Relaxed structures from a DFT study of C at the coincidence interface of Cu(111) with Si-terminated 3C-SiC(111)

They can include metastable forms and reference structures, such as a clean host or a free molecule. Learned potentials proposed many of the starting structures, and made any amorphous part.

A periodic cell (C37Cu91Si36), relaxed in r2SCAN with the first 31 atoms held:
164
Lattice="8.8487 2.1895 0 -6.3205 6.5684 0 0 0 24.6907" pbc="T T T"
Si -6.311 6.565 21.035
Si -2.102 2.193 21.056
Si 0.854 2.906 21.062
Si 3.801 3.646 21.059
Si -4.214 4.379 21.062
Si -1.255 5.106 21.078
Si 1.691 5.828 21.056
Si -3.354 7.295 21.056
Si -0.404 8.031 21.062
C 4.23 1.941 21.624
C 2.111 4.128 21.624
C 5.064 4.869 21.624
C 1.278 1.195 21.674
C 7.186 2.686 21.674
C -0.829 3.401 21.689
C -2.945 5.589 21.689
C 0.008 6.327 21.689
C 2.941 7.057 21.674
Cu 1.317 2.078 23.549
Cu -1.25 2.238 23.498
Cu 6.401 2.279 23.549
Cu -0.014 4.308 23.487
Cu -2.566 4.429 23.487
Cu -3.741 6.535 23.498
Cu 1.226 6.544 23.498
Cu -6.311 6.565 23.499
Cu -1.185 6.579 23.487
Cu 3.686 6.581 23.549
Cu 3.895 2.175 23.578
Cu 2.481 4.3 23.578
Cu 5.029 4.463 23.578
Cu -0.008 1.452 0.899
Cu 2.557 1.457 0.905
Cu 5.099 1.456 0.9
Cu 1.256 3.617 0.899
Cu 3.801 3.646 0.917
Cu -1.279 3.651 0.874
Cu 6.319 3.663 0.905
Cu 0.016 5.812 0.874
Cu 2.527 5.819 0.904
Cu -5.044 5.853 0.898
Cu -2.503 5.853 0.874
Cu 5.049 5.865 0.9
Cu 1.286 8.013 0.899
Cu 1.28 0.728 2.958
Cu -2.524 2.926 2.957
Cu -0.001 2.914 2.953
Cu 2.541 2.91 2.967
Cu 5.074 2.917 2.967
Cu 7.595 2.918 2.958
Cu -3.776 5.119 2.952
Cu -1.252 5.105 2.952
Cu 1.272 5.094 2.957
Cu 3.801 5.109 2.967
Cu -2.502 7.296 2.957
Cu 0.022 7.284 2.952
Cu 2.541 7.292 2.957
Cu -1.261 2.195 5.019
Cu 1.272 2.183 5.005
Cu 3.815 2.187 5.018
Cu 6.338 2.18 5.005
Cu -2.514 4.381 5.027
Cu 0.008 4.37 5.028
Cu 2.541 4.363 5.018
Cu 5.063 4.378 5.018
Cu 1.276 6.548 5.019
Cu -6.306 6.563 4.998
Cu -3.763 6.568 5.016
Cu -1.242 6.559 5.027
Cu 3.809 6.567 5.005
Cu 0.008 1.451 7.041
Cu -5.035 5.84 7.04
Cu 1.288 8.014 7.04
Cu 2.546 1.467 7.058
Cu 5.082 1.459 7.072
Cu 1.283 3.632 7.073
Cu 3.81 3.641 7.107
Cu 6.326 3.635 7.059
Cu -1.257 3.662 7.119
Cu -2.488 5.831 7.116
Cu 0.007 5.813 7.118
Cu 2.559 5.823 7.059
Cu 5.065 5.835 7.073
Cu 1.285 0.722 9.088
Cu -2.536 2.876 9.101
Cu 0.022 2.875 9.098
Cu 7.604 2.912 9.088
Cu -3.806 5.118 9.095
Cu 1.329 5.094 9.103
Cu -2.525 7.333 9.1
Cu 0.052 7.311 9.096
Cu 2.547 7.29 9.087
Cu 2.533 2.93 9.179
Cu 5.069 2.889 9.18
Cu 3.837 5.106 9.179
Cu -1.245 5.102 9.375
Cu -6.303 6.562 11.113
Cu 1.298 2.064 11.244
Cu -1.273 2.229 11.183
Cu 6.434 2.256 11.244
Cu -2.823 4.214 11.162
Cu 0.309 4.181 11.168
Cu 1.255 6.514 11.181
Cu -3.721 6.561 11.181
Cu 3.699 6.607 11.241
Cu -1.227 6.913 11.163
Cu 3.731 2.249 11.338
Cu 5.056 4.27 11.337
Cu 2.643 4.407 11.335
C -1.248 5.105 11.644
Si -6.311 6.566 13.449
Si 2.943 0.743 13.452
Si 0.833 2.938 13.456
Si 3.803 3.647 13.463
Si -4.176 4.384 13.456
Si 6.748 4.355 13.453
Si -1.253 5.107 13.496
Si 1.717 5.844 13.452
Si -0.419 7.998 13.457
C 1.26 1.227 14.108
C 4.222 1.94 14.113
C 7.169 2.655 14.109
C -0.85 3.398 14.122
C 2.115 4.137 14.112
C 5.071 4.864 14.113
C -2.935 5.611 14.121
C 0.024 6.31 14.123
C 2.978 7.059 14.109
Si 1.268 1.22 16.005
Si 4.222 1.942 16.013
Si 7.171 2.665 16.006
Si -0.84 3.397 16.012
Si 2.116 4.135 16.013
Si 5.068 4.863 16.013
Si -2.942 5.602 16.011
Si 0.019 6.32 16.012
Si 2.967 7.055 16.005
C -0.417 1.696 16.634
C 2.536 2.43 16.633
C 5.489 3.159 16.633
C -2.522 3.896 16.639
C 0.428 4.614 16.64
C 3.381 5.351 16.633
C -4.626 6.087 16.633
C -1.669 6.81 16.639
C 1.28 7.536 16.634
Si -0.414 1.699 18.524
Si 2.538 2.428 18.531
Si 5.488 3.161 18.531
Si -2.522 3.894 18.537
Si 0.429 4.614 18.537
Si 3.379 5.349 18.531
Si -4.626 6.081 18.524
Si -1.671 6.81 18.536
Si 1.275 7.538 18.524
C 3.802 3.646 19.146
C -6.311 6.566 19.146
C -2.093 2.19 19.153
C 0.85 2.908 19.155
C -4.21 4.382 19.155
C -1.255 5.106 19.17
C 1.69 5.838 19.153
C -3.361 7.29 19.152
C -0.404 8.027 19.155

A periodic cell (C37Cu91Si36), relaxed in r2SCAN with the first 31 atoms held:
164
Lattice="8.8487 2.1895 0 -6.3205 6.5684 0 0 0 24.6907" pbc="T T T"
Si -6.311 6.565 21.035
Si -2.102 2.193 21.056
Si 0.854 2.906 21.062
Si 3.801 3.646 21.059
Si -4.214 4.379 21.062
Si -1.255 5.106 21.078
Si 1.691 5.828 21.056
Si -3.354 7.295 21.056
Si -0.404 8.031 21.062
C 4.23 1.941 21.624
C 2.111 4.128 21.624
C 5.064 4.869 21.624
C 1.278 1.195 21.674
C 7.186 2.686 21.674
C -0.829 3.401 21.689
C -2.945 5.589 21.689
C 0.008 6.327 21.689
C 2.941 7.057 21.674
Cu 1.317 2.078 23.549
Cu -1.25 2.238 23.498
Cu 6.401 2.279 23.549
Cu -0.014 4.308 23.487
Cu -2.566 4.429 23.487
Cu -3.741 6.535 23.498
Cu 1.226 6.544 23.498
Cu -6.311 6.565 23.499
Cu -1.185 6.579 23.487
Cu 3.686 6.581 23.549
Cu 3.895 2.175 23.578
Cu 2.481 4.3 23.578
Cu 5.029 4.463 23.578
Cu 0.004 1.422 0.893
Cu 2.567 1.429 0.904
Cu 5.108 1.43 0.894
Cu -1.267 3.622 0.871
Cu 1.267 3.59 0.894
Cu 3.811 3.62 0.912
Cu 6.33 3.638 0.905
Cu -5.031 5.826 0.896
Cu -2.492 5.828 0.872
Cu 0.028 5.786 0.867
Cu 2.541 5.792 0.903
Cu 5.064 5.841 0.897
Cu 1.298 7.985 0.894
Cu 0.026 2.855 2.946
Cu 7.617 2.86 2.949
Cu 1.294 5.041 2.944
Cu -1.227 5.05 2.937
Cu 0.041 7.234 2.939
Cu 1.301 0.674 2.958
Cu -2.499 2.875 2.953
Cu 2.561 2.858 2.96
Cu 5.093 2.865 2.959
Cu -3.753 5.07 2.953
Cu 3.829 5.062 2.955
Cu -2.482 7.244 2.954
Cu 2.567 7.241 2.954
Cu -1.225 2.108 4.999
Cu 1.313 2.102 5.008
Cu 3.842 2.106 5.013
Cu 6.365 2.102 4.997
Cu -2.479 4.306 5.015
Cu 0.044 4.285 5.008
Cu 2.583 4.298 4.987
Cu 5.102 4.305 5.006
Cu -3.736 6.497 5.023
Cu -1.211 6.476 5.007
Cu 1.305 6.472 4.99
Cu 3.849 6.495 5.012
Cu 2.574 8.672 5.001
Cu 0.06 1.352 7.032
Cu 6.372 3.539 7.049
Cu 1.364 3.553 7.038
Cu 2.584 5.736 7.031
Cu 1.314 7.891 7.022
Cu 5.117 1.33 7.056
Cu 2.595 1.367 7.109
Cu -1.219 3.533 7.078
Cu 3.855 3.543 7.057
Cu -4.992 5.75 7.069
Cu -2.467 5.737 7.091
Cu 0.055 5.706 7.077
Cu 5.127 5.736 7.085
Cu 7.662 2.716 9.011
Cu 0.166 2.836 9.01
Cu 1.326 0.638 9.146
Cu 5.112 2.743 9.071
Cu -3.729 4.983 9.135
Cu 1.339 4.987 9.137
Cu 3.829 5.001 9.069
Cu 0.061 7.148 9.133
Cu 2.602 7.155 9.082
Cu -2.461 2.721 9.182
Cu 2.661 2.825 9.217
Cu -1.209 4.948 9.156
Cu -2.455 7.156 9.165
Cu -0.763 1.899 10.925
Cu 4.718 4.079 11.132
Cu 2.648 8.505 11.148
Cu 6.402 2.136 11.189
Cu -2.507 4.128 11.245
Cu 0.014 4.184 11.245
Cu -1.167 6.346 11.244
Cu -3.711 6.353 11.23
Cu 1.323 6.434 11.175
Cu 3.872 6.389 11.202
Cu 1.511 2.014 11.289
Cu 3.899 1.872 11.39
Cu 2.412 4.277 11.427
C 6.469 4.365 11.711
Si 2.94 0.759 13.446
Si -1.263 5.122 13.427
Si -0.002 0.015 13.465
Si 5.901 1.46 13.451
Si 0.842 2.962 13.454
Si 3.807 3.693 13.48
Si -4.207 4.409 13.471
Si 6.714 4.395 13.536
Si 1.701 5.865 13.46
C 1.258 1.246 14.102
C 4.217 1.972 14.101
C 7.159 2.686 14.122
C -0.848 3.422 14.113
C 2.111 4.162 14.125
C -2.941 5.625 14.108
C 0.004 6.333 14.108
C 2.954 7.077 14.131
C 5.045 4.903 14.17
Si 1.264 1.236 16.003
Si 4.218 1.964 16.011
Si 7.163 2.683 16.012
Si -0.839 3.424 16.009
Si 2.112 4.154 16.024
Si 5.049 4.888 16.039
Si -2.945 5.614 16.007
Si 0.004 6.336 16.008
Si 2.952 7.07 16.018
C -0.421 1.716 16.629
C 2.531 2.445 16.633
C 5.48 3.177 16.642
C -2.523 3.913 16.645
C 0.423 4.635 16.642
C -4.631 6.101 16.629
C -1.679 6.828 16.635
C 1.266 7.552 16.639
C 3.367 5.371 16.658
Si -0.417 1.71 18.523
Si 2.535 2.437 18.532
Si 5.483 3.17 18.536
Si -2.523 3.904 18.539
Si 0.425 4.627 18.539
Si 3.371 5.36 18.543
Si -4.628 6.09 18.523
Si -1.676 6.82 18.536
Si 1.268 7.547 18.527
C 0.006 0.006 19.144
C 3.797 3.654 19.15
C 5.911 1.467 19.158
C -2.096 2.198 19.153
C 0.846 2.917 19.154
C -4.212 4.392 19.157
C -1.258 5.117 19.172
C 1.684 5.848 19.159
C -3.365 7.298 19.152

A periodic cell (C37Cu91Si36), relaxed in r2SCAN with the first 31 atoms held:
164
Lattice="8.8487 2.1895 0 -6.3205 6.5684 0 0 0 24.6907" pbc="T T T"
Si -6.311 6.565 21.035
Si -2.102 2.193 21.056
Si 0.854 2.906 21.062
Si 3.801 3.646 21.059
Si -4.214 4.379 21.062
Si -1.255 5.106 21.078
Si 1.691 5.828 21.056
Si -3.354 7.295 21.056
Si -0.404 8.031 21.062
C 4.23 1.941 21.624
C 2.111 4.128 21.624
C 5.064 4.869 21.624
C 1.278 1.195 21.674
C 7.186 2.686 21.674
C -0.829 3.401 21.689
C -2.945 5.589 21.689
C 0.008 6.327 21.689
C 2.941 7.057 21.674
Cu 1.317 2.078 23.549
Cu -1.25 2.238 23.498
Cu 6.401 2.279 23.549
Cu -0.014 4.308 23.487
Cu -2.566 4.429 23.487
Cu -3.741 6.535 23.498
Cu 1.226 6.544 23.498
Cu -6.311 6.565 23.499
Cu -1.185 6.579 23.487
Cu 3.686 6.581 23.549
Cu 3.895 2.175 23.578
Cu 2.481 4.3 23.578
Cu 5.029 4.463 23.578
Cu -0.023 1.463 0.89
Cu 2.543 1.469 0.905
Cu 5.083 1.467 0.899
Cu 1.242 3.629 0.893
Cu -1.295 3.662 0.87
Cu 3.787 3.658 0.911
Cu 6.304 3.674 0.9
Cu 0.002 5.825 0.871
Cu 2.512 5.83 0.899
Cu -5.06 5.866 0.89
Cu -2.52 5.865 0.87
Cu 5.033 5.878 0.892
Cu 1.269 8.024 0.897
Cu 1.245 0.751 2.948
Cu -0.027 2.935 2.94
Cu 7.564 2.939 2.946
Cu -2.554 2.951 2.944
Cu -3.814 5.142 2.94
Cu -1.282 5.131 2.94
Cu 1.245 5.117 2.942
Cu 2.514 2.934 2.96
Cu 5.044 2.94 2.957
Cu 3.773 5.133 2.954
Cu -2.532 7.316 2.954
Cu -0.01 7.308 2.954
Cu 2.509 7.315 2.951
Cu -1.307 2.229 4.988
Cu 1.237 2.216 4.995
Cu 3.781 2.22 5.012
Cu 6.297 2.218 5
Cu 8.814 2.214 4.992
Cu -2.573 4.426 4.998
Cu -0.033 4.402 4.996
Cu 2.502 4.404 5.002
Cu 5.02 4.417 5.001
Cu -3.818 6.604 4.998
Cu -1.287 6.596 5.032
Cu 1.23 6.576 5.008
Cu 3.758 6.598 5.003
Cu -0.055 1.501 7.01
Cu 2.513 1.514 7.048
Cu -1.344 3.711 7.035
Cu 1.23 3.686 7.045
Cu 6.26 3.696 7.04
Cu -5.095 5.879 7.035
Cu 1.222 8.034 7.032
Cu 5.041 1.506 7.088
Cu 3.754 3.694 7.076
Cu -0.044 5.846 7.092
Cu -2.578 5.898 7.087
Cu 2.487 5.861 7.073
Cu 4.995 5.888 7.072
Cu 1.287 0.767 9.042
Cu 7.432 2.889 9.036
Cu -0.093 3.084 9.031
Cu -2.637 2.982 9.122
Cu 2.494 2.996 9.139
Cu -3.843 5.162 9.138
Cu -0.048 7.296 9.135
Cu 2.495 7.314 9.097
Cu -2.548 7.373 9.146
Cu 4.974 2.977 9.16
Cu -1.352 5.178 9.162
Cu 1.228 5.155 9.162
Cu 3.734 5.154 9.174
C -0.092 1.533 10.125
Cu -1.49 2.209 11.215
Cu 6.212 2.151 11.2
Cu 1.201 2.383 11.231
Cu 1.253 6.588 11.22
Cu 3.778 6.632 11.247
Cu -3.834 6.675 11.189
Cu 2.485 8.73 11.188
Cu 3.708 2.254 11.328
Cu -2.612 4.447 11.275
Cu -0.112 4.47 11.268
Cu -1.331 6.611 11.27
Cu 4.951 4.419 11.361
Cu 2.467 4.461 11.387
Si -1.232 5.094 13.434
Si -3.354 7.284 13.442
Si -0.405 7.998 13.448
Si 0.879 2.929 13.483
Si 3.814 3.639 13.482
Si -4.17 4.358 13.466
Si 6.761 4.357 13.475
Si 1.729 5.827 13.469
Si 2.557 8.707 13.487
C 1.28 1.202 14.106
C 4.232 1.927 14.112
C 7.184 2.648 14.111
C -0.819 3.393 14.118
C 2.139 4.13 14.145
C 5.086 4.847 14.134
C -2.914 5.584 14.112
C 0.031 6.305 14.114
C 2.993 7.024 14.144
Si 1.282 1.205 16.005
Si 4.231 1.933 16.013
Si 7.182 2.658 16.007
Si -0.822 3.395 16.013
Si 2.133 4.129 16.032
Si 5.078 4.851 16.027
Si -2.924 5.585 16.009
Si 0.024 6.311 16.011
Si 2.98 7.036 16.024
C -0.404 1.689 16.631
C 2.546 2.419 16.639
C 5.498 3.146 16.639
C -2.507 3.884 16.643
C 0.441 4.61 16.645
C -4.61 6.073 16.634
C -1.661 6.8 16.639
C 1.289 7.527 16.635
C 3.396 5.339 16.657
Si -0.406 1.695 18.523
Si 2.545 2.421 18.534
Si 5.494 3.154 18.535
Si -2.514 3.887 18.539
Si 0.436 4.611 18.54
Si 3.387 5.343 18.543
Si -4.616 6.075 18.525
Si -1.665 6.804 18.537
Si 1.28 7.532 18.526
C -6.304 6.56 19.144
C -2.087 2.184 19.153
C 0.855 2.904 19.156
C 3.808 3.639 19.15
C -4.202 4.378 19.159
C -1.249 5.102 19.172
C 1.696 5.834 19.157
C -3.355 7.285 19.154
C -0.398 8.021 19.157

A periodic cell (C37Cu91Si36), relaxed in r2SCAN with the first 31 atoms held:
164
Lattice="8.8487 2.1895 0 -6.3205 6.5684 0 0 0 24.6907" pbc="T T T"
Si -6.311 6.565 21.035
Si -2.102 2.193 21.056
Si 0.854 2.906 21.062
Si 3.801 3.646 21.059
Si -4.214 4.379 21.062
Si -1.255 5.106 21.078
Si 1.691 5.828 21.056
Si -3.354 7.295 21.056
Si -0.404 8.031 21.062
C 4.23 1.941 21.624
C 2.111 4.128 21.624
C 5.064 4.869 21.624
C 1.278 1.195 21.674
C 7.186 2.686 21.674
C -0.829 3.401 21.689
C -2.945 5.589 21.689
C 0.008 6.327 21.689
C 2.941 7.057 21.674
Cu 1.317 2.078 23.549
Cu -1.25 2.238 23.498
Cu 6.401 2.279 23.549
Cu -0.014 4.308 23.487
Cu -2.566 4.429 23.487
Cu -3.741 6.535 23.498
Cu 1.226 6.544 23.498
Cu -6.311 6.565 23.499
Cu -1.185 6.579 23.487
Cu 3.686 6.581 23.549
Cu 3.895 2.175 23.578
Cu 2.481 4.3 23.578
Cu 5.029 4.463 23.578
Cu 0.031 1.454 0.898
Cu 2.596 1.458 0.902
Cu 5.14 1.458 0.897
Cu 1.293 3.617 0.901
Cu 3.841 3.646 0.91
Cu -1.237 3.652 0.874
Cu 6.361 3.664 0.904
Cu 0.058 5.815 0.873
Cu 2.569 5.819 0.907
Cu -5.003 5.854 0.895
Cu -2.464 5.855 0.868
Cu 5.091 5.865 0.896
Cu 1.327 8.015 0.896
Cu -3.695 5.117 2.945
Cu -1.17 5.111 2.942
Cu -2.423 7.296 2.946
Cu 1.354 0.731 2.951
Cu -2.441 2.928 2.95
Cu 0.077 2.915 2.959
Cu 2.617 2.91 2.961
Cu 5.153 2.917 2.962
Cu 7.673 2.918 2.962
Cu 1.351 5.097 2.953
Cu 3.882 5.106 2.955
Cu 0.103 7.292 2.953
Cu 2.622 7.3 2.955
Cu -1.144 2.194 5.026
Cu 1.384 2.185 5.008
Cu 3.93 2.18 5.004
Cu 6.451 2.186 5.025
Cu -2.388 4.384 5.017
Cu 0.126 4.374 5.02
Cu 2.657 4.363 5.005
Cu 5.193 4.381 5.001
Cu -6.194 6.571 5.011
Cu -3.656 6.568 4.987
Cu -1.122 6.57 5.017
Cu 1.4 6.557 5.006
Cu 3.927 6.557 4.988
Cu 2.703 1.457 7.035
Cu 3.992 3.65 7.041
Cu -4.881 5.813 7.008
Cu 2.712 5.816 7.045
Cu 0.155 1.471 7.076
Cu 5.228 1.459 7.112
Cu -1.08 3.648 7.121
Cu 1.426 3.638 7.077
Cu 6.486 3.647 7.086
Cu 0.176 5.838 7.072
Cu 5.24 5.836 7.062
Cu -2.358 5.859 7.068
Cu 1.435 8.014 7.06
Cu 1.472 0.654 9
Cu 2.801 2.95 9.032
Cu 7.787 2.896 9.108
Cu -3.572 5.092 9.105
Cu 1.495 5.118 9.101
Cu 4.018 5.094 9.129
Cu -1.088 5.157 9.113
Cu 2.759 7.273 9.076
Cu -2.318 2.913 9.151
Cu 5.288 2.919 9.195
Cu -2.355 7.341 9.194
Cu 0.218 7.28 9.151
Cu 0.263 2.912 9.256
Cu 1.93 1.892 10.98
Cu -6.029 6.565 11.121
Cu -1.079 2.13 11.219
Cu -2.225 4.345 11.242
Cu 0.159 4.678 11.156
Cu 4.083 6.521 11.158
Cu 1.614 6.591 11.184
Cu 6.633 2.153 11.261
Cu 2.723 4.308 11.251
Cu 5.303 4.389 11.322
Cu -3.465 6.386 11.253
Cu -1.034 6.678 11.268
Cu 4.189 2.23 11.449
C 0.622 2.96 11.688
Si 1.668 5.831 13.45
Si 2.492 8.73 13.447
Si 2.9 0.735 13.469
Si 0.784 2.916 13.524
Si 3.77 3.659 13.471
Si 6.734 4.374 13.461
Si -1.295 5.104 13.45
Si 4.625 6.573 13.453
Si -0.463 8.01 13.45
C 1.218 1.208 14.119
C 4.178 1.944 14.114
C 7.131 2.66 14.104
C 2.077 4.127 14.115
C 5.042 4.867 14.11
C -2.974 5.602 14.124
C -0.023 6.313 14.107
C 2.934 7.04 14.116
C -0.887 3.414 14.158
Si 1.239 1.206 16.009
Si 4.192 1.944 16.017
Si 7.144 2.667 16.003
Si -0.873 3.407 16.029
Si 2.092 4.132 16.014
Si 5.043 4.863 16.015
Si -2.969 5.596 16.018
Si -0.016 6.317 16.008
Si 2.937 7.046 16.007
C -0.444 1.697 16.634
C 2.507 2.425 16.635
C 5.463 3.158 16.633
C 0.405 4.617 16.644
C 3.357 5.346 16.638
C -4.654 6.078 16.638
C -1.698 6.809 16.639
C 1.25 7.534 16.628
C -2.552 3.895 16.654
Si -0.429 1.698 18.525
Si 2.522 2.426 18.532
Si 5.473 3.16 18.532
Si -2.54 3.893 18.544
Si 0.415 4.616 18.539
Si 3.364 5.347 18.534
Si -4.641 6.077 18.527
Si -1.687 6.809 18.538
Si 1.258 7.536 18.522
C 3.788 3.644 19.146
C 2.523 8.754 19.145
C 0.835 2.908 19.156
C 6.741 4.377 19.154
C -1.268 5.106 19.171
C 1.677 5.838 19.154
C 4.623 6.57 19.16
C -3.376 7.288 19.153
C -0.417 8.026 19.155

A periodic cell (C37Cu91Si36), relaxed in r2SCAN with the first 31 atoms held:
164
Lattice="8.8487 2.1895 0 -6.3205 6.5684 0 0 0 24.6907" pbc="T T T"
Si -6.311 6.565 21.035
Si -2.102 2.193 21.056
Si 0.854 2.906 21.062
Si 3.801 3.646 21.059
Si -4.214 4.379 21.062
Si -1.255 5.106 21.078
Si 1.691 5.828 21.056
Si -3.354 7.295 21.056
Si -0.404 8.031 21.062
C 4.23 1.941 21.624
C 2.111 4.128 21.624
C 5.064 4.869 21.624
C 1.278 1.195 21.674
C 7.186 2.686 21.674
C -0.829 3.401 21.689
C -2.945 5.589 21.689
C 0.008 6.327 21.689
C 2.941 7.057 21.674
Cu 1.317 2.078 23.549
Cu -1.25 2.238 23.498
Cu 6.401 2.279 23.549
Cu -0.014 4.308 23.487
Cu -2.566 4.429 23.487
Cu -3.741 6.535 23.498
Cu 1.226 6.544 23.498
Cu -6.311 6.565 23.499
Cu -1.185 6.579 23.487
Cu 3.686 6.581 23.549
Cu 3.895 2.175 23.578
Cu 2.481 4.3 23.578
Cu 5.029 4.463 23.578
Cu -0.041 1.472 0.892
Cu 2.527 1.479 0.906
Cu 5.067 1.478 0.902
Cu 1.224 3.64 0.892
Cu -1.311 3.671 0.868
Cu 3.771 3.669 0.912
Cu 6.286 3.682 0.901
Cu -0.014 5.833 0.871
Cu 2.497 5.839 0.902
Cu -5.075 5.877 0.891
Cu -2.536 5.875 0.871
Cu 5.015 5.887 0.894
Cu 1.252 8.034 0.894
Cu 1.213 0.772 2.949
Cu -2.587 2.968 2.942
Cu -0.061 2.956 2.942
Cu 7.531 2.957 2.949
Cu -1.315 5.148 2.935
Cu -3.845 5.161 2.948
Cu 2.479 7.336 2.947
Cu 2.478 2.956 2.958
Cu 5.01 2.959 2.965
Cu 1.213 5.136 2.95
Cu 3.742 5.152 2.961
Cu -2.567 7.336 2.954
Cu -0.041 7.327 2.95
Cu 1.185 2.247 4.996
Cu 3.721 2.245 5.008
Cu 6.244 2.243 5.007
Cu 8.768 2.246 4.992
Cu -1.351 2.252 4.991
Cu -2.611 4.446 4.999
Cu -0.083 4.434 5.003
Cu 2.454 4.431 5.01
Cu 4.976 4.445 5.009
Cu -3.867 6.632 5.004
Cu -1.336 6.623 5.018
Cu 1.187 6.613 5.005
Cu 3.706 6.625 5.003
Cu -0.111 1.537 7.024
Cu 6.211 3.735 7.048
Cu -5.166 5.916 7.04
Cu 1.162 8.09 7.043
Cu 2.436 1.545 7.056
Cu 4.965 1.544 7.08
Cu -1.389 3.733 7.052
Cu 1.16 3.715 7.054
Cu 3.7 3.727 7.078
Cu -2.639 5.928 7.075
Cu -0.103 5.898 7.08
Cu 2.415 5.897 7.074
Cu 4.933 5.933 7.066
Cu 1.148 0.842 9.053
Cu -2.713 3.043 9.108
Cu -0.172 3.016 9.07
Cu 2.422 3.027 9.129
Cu 7.443 2.995 9.053
Cu -3.942 5.248 9.137
Cu -1.429 5.212 9.132
Cu 3.652 5.203 9.133
Cu -2.63 7.425 9.139
Cu -0.112 7.359 9.122
Cu 2.403 7.364 9.098
Cu 4.954 3.031 9.159
Cu 1.121 5.149 9.153
Cu 8.751 2.243 11.041
Cu -1.602 2.261 11.07
Cu 1.104 2.413 11.073
Cu 6.156 2.192 11.179
Cu -0.248 4.534 11.193
Cu 1.155 6.646 11.193
Cu 3.694 6.687 11.212
Cu -3.907 6.768 11.182
Cu 3.626 2.332 11.277
Cu -2.717 4.507 11.253
Cu 2.351 4.531 11.308
Cu 4.832 4.467 11.296
Cu -1.424 6.678 11.251
C -0.224 1.585 12.207
Si 3.828 3.616 13.432
Si -4.144 4.36 13.415
Si -1.208 5.075 13.445
Si 1.725 5.829 13.415
Si 0.03 0.099 13.535
Si -1.968 2.135 13.479
Si 0.82 2.789 13.516
Si -3.326 7.269 13.477
Si -0.375 8.005 13.457
C 2.122 4.094 14.048
C 2.997 7.067 14.042
C 4.258 1.926 14.11
C 5.124 4.832 14.052
C -2.893 5.563 14.11
C 0.048 6.301 14.104
C 1.367 1.174 14.24
C 7.178 2.634 14.189
C -0.804 3.404 14.177
Si 4.246 1.933 16.012
Si 7.186 2.653 16.045
Si -0.81 3.395 16.041
Si 2.131 4.113 15.986
Si 5.1 4.841 15.983
Si -2.912 5.572 16.009
Si 0.038 6.306 16.003
Si 2.988 7.049 15.978
Si 1.318 1.192 16.074
C 5.503 3.15 16.647
C -2.502 3.872 16.644
C 0.458 4.609 16.645
C 3.403 5.337 16.59
C -1.65 6.795 16.633
C 1.304 7.518 16.634
C -0.388 1.684 16.656
C 2.568 2.428 16.654
C -4.596 6.049 16.651
Si -0.399 1.692 18.538
Si 2.556 2.428 18.541
Si 5.498 3.156 18.537
Si -2.511 3.881 18.539
Si 0.447 4.61 18.539
Si 3.392 5.341 18.515
Si -4.61 6.062 18.533
Si -1.659 6.801 18.533
Si 1.29 7.526 18.525
C 3.813 3.645 19.149
C -6.298 6.556 19.149
C -2.081 2.181 19.159
C 0.863 2.904 19.161
C -4.199 4.368 19.157
C -1.243 5.098 19.168
C 1.706 5.831 19.152
C -3.35 7.283 19.152
C -0.392 8.019 19.153
